Task: estimate the PBEsol on rescaled r2SCAN geometries result for (111) cleavage through a layer of substitutional Mg on Cu sites in Cu (Fm-3m) (4.52 Mg per nm² or 1 per 4 primitive cells of the plane, neutral cell, cut between atomic planes 2.06 Å apart) (remark: not checked against measurements).
Answer: relaxed W_sep (total for the two surfaces) 2.78 J m-2

Task: estimate the r2SCAN+rVV10 on rescaled rev-vdW-DF2 geometries result for Mo(100) with one top-layer Mo atom replaced by In (remark: the same calculation in rev-vdW-DF2 missed its lab check on pure metals).
Answer: ΔE_sub (In from InH3(g) − 3/2 H2(g), Mo to Mo(s)) -3.74 eV and ΔE_seg (this site minus the equivalent site at 4.6 Å depth) -2.95 eV

Q: What does DFT-r2SCAN give for interstitial Cs in a-SiCN:H with 39 at.% H (charge +1, mean over cells) (remark: not checked against measurements; the glass is a bond-switching model)?
A: The barrier for 10 Å migration out of its deepest site is 1.08 eV.

Task: estimate the RPBE ΔSCF on r2SCAN+rVV10 geometries result for an N atom (in NH3, which has no bond to the surface; bonded to 3 H; accepting an H bond from O) of reacted NH2 (turned into NH3 (with H from the slab, with no bond to the surface)) on O/TiN(111) (1 ML in bulk-continuation N sites, 1/3 of the O present as OH) (coverage 1.08 per nm²) (remark: not checked against measurements; an idealized termination; other products may be lower; a charge-transfer final state, so the main line may lie higher).
Answer: ΔE_B(N 1s) relative to N bound to 3 H in NH3(g), with the adsorbate-free work function φ added to the Fermi-referenced E_B -1.52 eV

Task: estimate the r2SCAN ΔSCF on r2SCAN+rVV10 geometries result for a C atom (in C6H19N2Si, which has no bond to the surface; bonded to 3 H and Si; C-Si 1.84 Å) of reacted SiMe2(NMe2)2 (turned into C6H19N2Si (with H from the slab, with no bond to the surface)) on H-covered Ru(0001) (θ = 1 ML, fcc sites) (coverage 0.99 per nm²) (remark: not checked against measurements; other products may be lower).
Answer: initial-state part of the C 1s shift (relative to C bonded to 3 H and Si in gaseous SiMe2(NMe2)2, after adding the adsorbate-free surface's work function) 2.46 eV

Task: estimate the ωB97X-D3(BJ) result for gaseous GaEt2⁻ (singlet, anion of: diethylgallium).
Answer: central atom–ligand distance d(Ga–C) 2.088 Å and θ_C-Ga-C 95 °

Q: What does transition-state theory on rev-vdW-DF2//r2SCAN+rVV10 give for the reaction N-H* + Mo(NMe2)4 → N-Mo(NMe2)3* + HNMe2 (Mo(NMe2)4 = tetrakis(dimethylamido)molybdenum) at a full inhibitor layer of acetic acid (bound by AcOH + NH2* → C2H3O2* + NH3; 4.3 per nm²), less one molecule per cell, on amorphous Si3N4 with surface densities of 4.3 NH2 and 4.3 NH per nm² (1.16 nm² cell, gas at 10 Pa) (remark: not checked against measurements; its edge-sharing tetrahedra may be unusually reactive; its electronic state is in doubt; one patch of a glass that a learned potential made; the slab has a lower form; with estimated vibrations)?
A: The log k_b (base 10, backward reaction, s⁻¹) at 250 °C is 2.7.

Task: estimate the LAK on r2SCAN geometries result for a hydroxyl's H at an O vacancy holding two H (charge +2) in low-density amorphous structure of InGaZnO4 at 5.53 grams per cubic centimetre (remark: such values missed their lab check, which had only other elements; a learned potential made the glass; some sites include a lasting rearrangement of the glass).
Answer: mean magnitude of the ²H quadrupolar coupling constant C_Q over 8 sites 0.240 MHz, smallest ²H NMR quadrupolar coupling magnitude C_Q in a set of 8 sites 0.180 MHz, ²H C_Q magnitude (max. of 8 sites) 0.287 MHz and standard deviation (1σ) of the magnitude of the ²H quadrupolar coupling constant C_Q over 8 sites 0.041 MHz

Q: What does RPBE at r2SCAN's lattice give for hydrogen at an interstitial site complexed with oxygen-site fluorine in monoclinic HfO2 (charge -2, at a 4-fold site of O, C1 symmetry)?
A: The d_min(H–Hf) at the defect is 1.918 Å and the d_min(F–Hf) at the defect is 2.099 Å.

Task: estimate the HSE06 on r2SCAN geometries result for an In atom (bonded to 6 O at 2.13 to 2.25 Å) in amorphous In-Zn oxide (In:Zn = 1:5) (defect-free, quenched sample 2) (remark: such values missed their lab check, which had only other elements; a learned potential made the glass).
Answer: C_Q(¹¹⁵In) 96 MHz

Task: estimate the r2SCAN+rVV10 result for the reaction F* + H* → HF(g) (recombinative desorption) at an atom of a step's edge and the lower terrace's nearest (C-F and Si-H) on otherwise H-passivated 4H-SiC(0001) surface with bilayer-high steps (2.62 nm² cell) (remark: this method missed its lab check on barriers).
Answer: E_a 2.56 eV and E_a,rev (from adsorbed products) 0.80 eV

Task: estimate the ωB97M-V//ωB97X-D3(BJ) result for the gas-phase dissociative ionization e⁻ + HfF2Cl → HfF2 + Cl⁺ + 2 e⁻ (remark: not checked against measurements; the spin-orbit correction may lower a closed shell slightly too much).
Answer: thermochemical onset at 0 K 17.98 eV